First-principles data

1. wurtzite-type Al0.67Sc0.33N(0001) capacitor with C-terminated TiC(111) electrodes at zero bias, thickness: 8 cation planes, alloy ordering: zigzag chains of the minority cation, electrodes: B1 TiC strained to the film, domain state: single: r2SCAN+rVV10 (remark: not checked against measurements) minimum principal strain of the electrode matched to the film (tensile positive) 6.6 %, first principal strain ε_1 of the electrode lattice-matched to the film (tension positive) 7.1 %
2. β-Si3N4 (P63/m), Ge on Si's site next to a vacancy of N, charge +1, on the N site with 3 Si at 1.73 to 1.74 Å, atom: Si with 3 N at 1.72 to 1.75 Å, 1.7 Å from the defect: r²SCAN (remark: the vacancy's electrons may be shared out unevenly) ground-state Bader charge of Si 2.51 e, change in Si Bader charge relative to the perfect crystal -0.60 e